a-HfO2 (6.7 OH/nm²), C atom (bonded to 3 H and C; one of 4 alike) of intact adsorbed SiH3(NiPr2), surface coverage 0.84 nm⁻² by PBEsol ΔSCF on r2SCAN+rVV10 geometries (remark: not checked against measurements; one small patch, and a learned potential made the glass) => C 1s binding energy shift relative to C bonded to 3 H and C in gas-phase SiH3(NiPr2) -0.55 eV
Si/Ti-terminated (131) surface of C54-type TiSi2 containing one Zn-on-Ti point defect 4.6 Å deep, a < b < c setting by BEEF-vdW on rescaled rev-vdW-DF2 geometries (remark: the same calculation in rev-vdW-DF2 missed its lab check on pure metals) => E_sub (Zn replacing Ti, solid Zn and Ti as references) 3.15 eV
cluster of 2 Ru atoms on the bare GaN(10-10) surface, minimum-energy configuration found, non-reacted with the surface by rev-vdW-DF2 (remark: the same calculation in r2SCAN+rVV10 missed its lab check; the intact adatom is only metastable) => island binding energy per atom with respect to well-separated adatoms (> 0 if bound) 1.25 eV, detachment energy of one atom to an isolated adatom 2.49 eV
gaseous MoFCl2, name: dichlorofluoromolybdenum by binary-encounter-Bethe (BEB) theory on Hartree-Fock orbitals with an ωB97M-V threshold (remark: not checked against measurements) => total electron impact ionisation cross-section at 10 eV 0.0277 Å²
ordered Hf0.5Zr0.5O2 (P-1, No. 2), Ag(i) defect, chemically ordered alloy, elemental reservoirs (Δμi = 0 for all species) by hybrid DFT (HSE06) (remark: a lower state may be missing; not checked against measurements) => defect formation energy E^f for a mid-gap Fermi level 4.28 eV, energetically most favorable charge state, Fermi level halfway between VBM and CBM 1 e, ΔEf(q = +3) with the Fermi energy at the VBM -1.19 eV, ΔEf(q = +2) with the Fermi energy at the VBM 0.00 eV, ΔEf(q = +1) with the Fermi energy at the VBM 1.56 eV, ΔEf(q = -1) with the Fermi energy at the VBM 10.98 eV
low-density a-InGaZnO4 (ρ = 5.24 g/cm³), Zn atom (bonded to 4 O; 3.35 Å from the defect) at an O vacancy (charge +2; the missing O was bonded to 1 In, 1 Ga and 1 Zn; nearest metals Ga at 2.4 Å, In at 2.5 Å, Zn at 2.6 Å, Ga at 2.8 Å and Zn at 3.3 Å) by HSE06 on r2SCAN geometries (remark: such values missed their lab check; a learned potential made the glass; the sign means little, as η is near 1) => electric quadrupole interaction constant C_Q(⁶⁷Zn) -31.0 MHz
an extra Ga atom in amorphous Ga2O3, charge +3, mean over cells by PBEsol on r2SCAN geometries (remark: not checked against measurements; a learned potential made the glass; a lower path may be missing) => barrier for 10 Å migration out of its deepest site 3.07 eV
non-crystalline In–Ga–Zn oxide with [In]:[Ga]:[Zn] = 3:2:1, O atom (neighbours Ga at 1.89 Å (which has 5 O), In at 2.06 Å (5 O), In at 2.20 Å (5 O); 2.24 Å from the defect) at an O vacancy holding one H (charge -1; as H on metal; the missing O was bonded to 2 In and 1 Ga; nearest metals Ga at 1.9 Å, In at 2.3 Å, In at 2.3 Å, In at 3.3 Å and In at 3.5 Å) by LAK on r2SCAN geometries (remark: such values missed their lab check; a learned potential made the glass; it may ionize in a larger cell; metals trap two of the electrons, and in HSE06 such forms are almost never as stable as charge +1) => ¹⁷O NMR quadrupolar coupling parameter C_Q -3.53 MHz, quadrupole asymmetry parameter η 0.80
a 3-atom W cluster on bare NiAl(110), lowest flat-lying form by r2SCAN+rVV10 => d_min(W-W) in the cluster 2.37 angstrom, closest contact with a surface Ni atom 2.50 angstrom, overall charge state of the cluster from Bader charge analysis -0.48 e, μ_spin(cluster), Hirshfeld 0.0 μB, cluster–support adhesion energy, E_adh (gas-phase cluster fixed in the adsorbed geometry as reference, positive for binding) 9.31 eV
OH(a) → H(a) + O(a) on the (10-15) face of ruthenium precovered with oxygen at 8.9 atoms/nm², A = 1.35 nm² by optB88-vdW//rev-vdW-DF2 (remark: the same calculation in rev-vdW-DF2 missed its lab check on clean surfaces' barriers; the layer rearranges into a higher form than its reference, and a lower one may exist; the barrier may be too high, as the path starts above the reactants' lowest state; the search may have missed a lower arrangement of the layer) => reverse Ea relative to isolated adsorbed products 0.65 eV
acidic Si–O hydrolysis (cluster: Si(OSiH3)F2-OSiH3, model for: SiO2, etchant: aq. H3O⁺), with 6 extra explicit water molecules and 1 M etchant, via an associative route by ωB97M-V/SMD//B3LYP-D4 (remark: this method missed its lab check; probably too high, as the hydronium must stay beside the bond) => Gibbs free energy barrier at 25 °C (largest rise from the reactants or any preceding minimum) 56.1 kJ/mol, per-bond log10 TST rate (rate in s⁻¹) for 1 M etchant at T = 25 °C 3.0, dilute-limit log k at 25 °C (k = second-order Eyring rate constant per bond in M⁻¹ s⁻¹) 3.0
zinc-blende GaP, (V(Ga)–S(P)) defect complex, charge 0, spin 1, about C3v symmetry, nucleus: Ga with 4 P at 2.34 to 2.37 Å, 2.34 Å from the atom with the most spin, mean of 3 alike by hybrid DFT (HSE06) (remark: the isotropic part lacks core polarization) => gallium-69 hyperfine parameter along the principal axis of weakest coupling -22.3 MHz, middle principal value of A(⁶⁹Ga) by magnitude -24.1 MHz, ⁶⁹Ga A-tensor eigenvalue of largest magnitude -25.4 MHz
inward diffusion of H at the Rh(100) surface, the most weakly bound atom of an adsorbed layer of 15.5 H atoms/nm² (9 per cell), with the others left on the surface, from its most stable site up to 2.15 Å deep to that 2.15 to 4.3 Å deep, no tunneling by rev-vdW-DF2 + harmonic transition-state theory (remark: not checked against measurements) => log₁₀[k(200 °C)/s⁻¹] 7.9, log₁₀[k(300 °C)/s⁻¹] 8.7, log₁₀[k(400 °C)/s⁻¹] 9.3
attack of water on silicon (modeled by the Si(SiH3)F2-H cluster), aided by H3PO4(aq), with rupture of the Si–H bond, with 3 extra explicit water molecules and 1 M etchant, via an associative route by PBE0-D3(BJ)/SMD//B3LYP-D4 (remark: this method missed its lab check) => Gibbs energy change ΔG for forming the prereaction complex from the separated reactants at 25 °C 15.9 kJ/mol, ΔG_TS1 referenced to the separate reactants (Si–O bond making and H transfer, T = 25 °C) 50.3 kJ/mol, ΔGIM relative to the sum of the isolated reactants (adduct intermediate, T = 25 °C) 31.3 kJ/mol, G_rel of the second TS (Si–H bond rupture with H transfer, 25 °C, zero at the isolated reactants) 58.0 kJ/mol, ΔG of the product complex vs. separated reactants (25 °C) -69.3 kJ/mol
Ge(100)-(2×1), with one H on each dimer atom, C atom (in C6H14N; bonded to H, N and 2 C; one of 2 alike) of the adsorbed product of the step Ge-H* + SiH3(NiPr2) → Ge-NiPr2* + SiH4, coverage 0.78 per nm² by r2SCAN+rVV10 (remark: the product may have lower forms) => interatomic distance between bonded C and H atoms 1.09 angstrom, interatomic distance between bonded C and N atoms 1.46 angstrom, C–C bond length 1.53 angstrom, height z (z = 0 at the top heavy atom of the adsorbate-free surface) 3.0 angstrom
adsorbed H atom on the Al-terminated RuAl(100) surface precovered with 11.2 CO/nm², A = 1.07 nm² by rev-vdW-DF2 (remark: an adsorbed state may be short-lived) => minimum adsorbate–surface H–Ru distance 1.68 angstrom
bare (110) surface of rutile SnO2, F atom (in C5HF6O2; bonded to C; one of 6 alike) of reacted hexafluoroacetylacetone (enol) (split into C5HF6O2 (on Sn) and H (on O)), surface coverage 0.78 nm⁻² by r2SCAN ΔSCF on r2SCAN+rVV10 geometries (remark: its lab check passed, but had no case like this; other products may be lower) => F 1s BE (vs. E_vac of the adsorbate-free surface, one-point calibration to experiment) 693.73 eV
initially clean asymmetric-dimer Si(100)-p(2×2) with HBr added to a coverage of 1.7 × 10¹⁴ cm⁻², recoil ejection of SiBr from the surface, T = 0 K, supercell area 1.18 nm², one trajectory following a 18.89 eV outward normal recoil of the whole SiBr species, with its Si atom 2.08 Å deeper than the topmost atom and 3 Si–Si bonds to the surface by r2SCAN molecular dynamics => SiBr center-of-mass kinetic energy along the surface normal at 72.46 fs 9.67 eV, SiBr center-of-mass kinetic energy along the surface normal at 84.42 fs 9.07 eV, SiBr center-of-mass kinetic energy along the surface normal at 96.98 fs 8.63 eV, SiBr center-of-mass kinetic energy along the surface normal at 110.08 fs 8.35 eV, SiBr center-of-mass kinetic energy along the surface normal at 123.28 fs 8.20 eV
antipolar orthorhombic (Pbca) ZrO2 with Zn on 3.12% of the cation sites and compensating vacancies on 1.56% of the O sites, clamped to the polar phase's (001) plane at +2% biaxial strain, in its own lowest orientation, one quasi-random Zr31ZnO63 cell by HSE06 on r2SCAN+rVV10 geometries (remark: not checked against measurements) => HOMO energy relative to the polar Pca2_1 film, anion-aligned -0.13 eV, conduction-band offset relative to the polar Pca21 film (anion-aligned) 0.00 eV
InAlP2 (P-4m2) with Te on 3.12% of the P sites (6.8×10²⁰ cm⁻³), ordered alloy, periodic array of neutral dopants, at the undoped r2SCAN lattice, no spin-orbit coupling by TASK on r2SCAN geometries (remark: the same calculation in HSE06 missed its lab check) => cc component of the optical mass tensor for undoped host bands rigidly filled to the same electron density 0.373 m_e, basal-plane (⊥ c) electron conductivity mass of the pristine host under equivalent rigid-band n-type doping 0.539 m_e
α-cristobalite SiO2(101) with 2.4 OSiMe3 and 2.4 OH per nm², reaction O-H* + InMe3 → O-InMe2* + CH4 (first ligand exchange), simulation cell of area 1.63 nm² by transition-state theory on HSE06-D3(BJ)//r2SCAN+rVV10 with a CCSD(T) cluster correction (remark: r2SCAN+rVV10 missed its lab check on barriers) => log10 of the barrier-crossing rate in s⁻¹ per vacant site from the gas phase at 100 °C and 1 Torr -3.1, log10 of the barrier-crossing rate in s⁻¹ per vacant site from the gas phase at 200 °C and 1 Torr -2.6, log10 of the barrier-crossing rate in s⁻¹ per vacant site from the gas phase at 300 °C and 1 Torr -2.3, log10 of the barrier-crossing rate in s⁻¹ per vacant site from the gas phase at 400 °C and 1 Torr -2.0, common logarithm of the rate coefficient in s⁻¹ for reaction from the adsorbed state at T = 100 °C 1.5, common logarithm of the rate coefficient in s⁻¹ for reaction from the adsorbed state at T = 200 °C 3.8
amorphous Si3N4 with 4.3 NH2 and 4.3 NH per nm², etch step (*N)3Si(NH2) + HF(g) + HF(g) → (*N)2SiF(NH2) + *NH + HF(g) (HF breaking the Si-N back bond, with a second HF as the proton's relay), at a site where one Si atom starts bonded to N at 1.73, N at 1.73, N at 1.79, N at 1.79 Å, 1.16 nm² cell by HSE06-D3(BJ)//r2SCAN+rVV10 (remark: r2SCAN+rVV10 missed its lab check on barriers; a higher saddle may lie on the way; its edge-sharing tetrahedra may be unusually reactive; one patch of a glass that a learned potential made; one site of one small amorphous model; the saddle may be that of another motion; the surface is metastable, as it has a lower form) => barrier height measured from the adsorbed state 0.91 eV
an As vacancy near the interface of pseudomorphic Al0.25Ga0.75As on GaAs(001), 0.7 Å into the GaAs from interface 1, at a site bonded to 4 Ga by hybrid DFT (HSE06) (remark: one site in one model; shallow levels aren't counted; the defect moves or rebonds away from this site) => energetically favoured charge state with EF at the top of the GaAs valence band 1 e, favored charge state under n-type-limit conditions, EF = EC of GaAs -3 e
bilayer of H-WSeTe (Se-W-Te from the bottom) on H-WSeTe (Te-W-Se from the bottom) in AbA BcB stacking, sites labeled bottom to top, uppercase for anions and lowercase for cations by optB86b-vdW (remark: not checked against measurements) => electrostatic potential difference (vacuum above minus vacuum below) -69.8 mV, ω_shear (rigid layers) 14.5 1/cm, LB mode frequency (rigid-layer approximation) 24.5 1/cm, energy difference between the two topmost valence bands at K 74 meV, difference in mean electrostatic potential at the atomic sites (upper layer minus lower) -68.7 mV
α-Al2O3, (V(O)–La(Al)) defect complex, total magnetic moment 0 μB for q = 0 and 1 μB for q = -1 by HISS (remark: such values missed their lab check) => Eem for electron capture at q = 0 (vertical, if radiative) 0.37 eV, vertical excitation energy from the defect level to the CBM, initial charge state -1 3.10 eV, Eem for hole capture at q = -1 (vertical, if radiative) 6.34 eV, vertical optical transition energy for hole ionization at q = 0 9.08 eV
W (Pm-3n, No. 223), B(i) defect, lowest-energy site, B coordinated by 7 W, B from B2H6 with H2 released by DFT (r2SCAN) (remark: this method missed its lab check on heats of solution) => solution energy without ZPE correction 2.01 eV, dissolution energy including zero-point vibrational energy 1.69 eV
Al3Ru2 (I4/mmm, No. 139), vacancy-mediated Re diffusion, Al-site substitutional–vacancy pair, vacancy also on the Al site by PBEsol on r2SCAN geometries (remark: not checked against measurements; activation energies built on it missed their lab check) => migration energy in the (001) plane 1.18 eV, upper limit on the migration energy for diffusion in all three dimensions 4.01 eV, energy of the highest solute–vacancy exchange transition state above the lowest-energy solute–vacancy pair 1.18 eV
amorphous TiSi2O6, one CH4 molecule, at one cell's lowest site, centred 3.04 Å from the nearest atom of the undisturbed glass, closest contact H to O 2.56 Å by rev-vdW-DF2 on r2SCAN+rVV10 geometries (remark: not checked against measurements; a learned potential made the glass) => E(host + dissolved gas) − E(host) − E(free gas) -0.27 eV
Zn2SiO4 with an amorphous structure, reaction Zn-O + H2 → Zn-H + H-O of one molecule with one Zn-O bond, at one typical 2.07 Å bond of the attacked ZnO5 unit, leaving-group O attached to 1 Si and 3 Zn, its other bonds at 96°, 117° and 121° to this one by r2SCAN on r2SCAN+rVV10 geometries (remark: the same calculation in r2SCAN+rVV10 missed its lab check on reaction energies; a learned potential made the glass; other bonds change too; the search is unsure in glasses with a metal; reducing the cations instead may be far more favourable) => E(product) − E(empty glass) − E(free molecule) 1.61 eV
a-In-Sn-Zn-O (In:Sn:Zn = 3:1:2) containing an H_i defect, averaged over sites by hybrid DFT (HSE06) (remark: a learned potential made the glass; not checked against measurements; only 6 of 18 sites gave a value; in r2SCAN it would probably ionise first at some sites; a larger cell would probably lower r2SCAN's barrier at most sites) => lowest Eb, metal-bound H → OH, single hop, charge -1 0.84 eV
Nb on Hf's site near the interface of monoclinic HfO2(001) on amorphous SiO2, interface 2 + 1.0 Å into m-HfO2, 7 oxygen neighbours by hybrid DFT (HSE06) (remark: one site in one model) => net magnetic moment (spin only) in charge state 0 1 μB, Nb–O bond length, the shortest bond of the Nb atom, in charge state 0 1.898 angstrom, IAO atomic charge of Nb for the defect in charge state 0 1.64 e, largest Hirshfeld-projected spin on any one atom, an Nb atom, charge state 0 0.76 μB
α-In2Se3-type monolayer In2SeTe2 (Se-In-Te-In-Te, bottom to top), polar form: fourfold metal down, structure: reversed, fourfold metal up, lattice of the polar form by DFT-PBEsol (remark: not checked against measurements) => valence band maximum with respect to the top-surface vacuum level -4.568 eV, energy of the conduction band bottom with the top-side vacuum level set to zero -3.924 eV